Simulation summary

Crystal	Space group	experiment	Method	Remark	Formation enthalpy [eV atom⁻¹]
GaAlO3	R3c	-	SevenNet-l3i5 (machine-learned potential)	-	-2.4
BaSrTi2O6	R3m	-	MACE-MPA-0 (machine-learned potential)	-	-3.3
TlAgAl2F8	I4/mmm	-	SevenNet-l3i5 (machine-learned potential)	-	-2.9
NbMoV2S8	Pmmm	-	GGA-PBE	-	-0.7
FePdSi2	P2_1	-	LDA	doubtful: it includes the strain energy of another functional's geometry	-0.5
CaC2-I	I4/mmm	formation enthalpy = -14.1 kcal/mol (tetragonal)	LAK	doubtful: it includes the strain energy of another functional's geometry	-0.2
GaAl	R-3m	-	RPBE	doubtful: it includes the strain energy of another functional's geometry	0.1
SnGeSeTe	Pm	-	PET-OMAD-S (machine-learned potential)	doubtful: it includes the strain energy of another functional's geometry	-0.2